First-principles data

Crystal & Symmetry & Theory & Result \\
\hline
monoclinic HfVS2Se2 & P2/m & rVV10 & total magnetic moment per atom 0.18 μB per atom \\
orthorhombic ordered In0.5Al0.5P0.5As0.5 & Pmm2 & rVV10 & volume 25.1 Å3/atom \\